Computed values

Compound & Case & Theory & Remark & a-axis lattice parameter [Å] & b-axis length [Å] & Unit-cell dimension along the c axis [Å] \\
\hline
polar orthorhombic HfO$_{2}$ (space group 29) with cation-site Bi at 6.25% and compensating O vacancies on 1.56% of the O sublattice & relaxed lattice parameters and positions (zero stress), one Hf$_{30}$Bi$_{2}$O$_{63}$ SQS, no configurational averaging & HSE06 hybrid DFT & not checked against measurements & 5.281 & 5.052 & 5.095 \\